PBEsol gives trigonal Al2Ga3InN6 [P3m1] ((11-20) in-plane biaxial strain of +2%) a mean atomic volume of 12 Å³ per atom.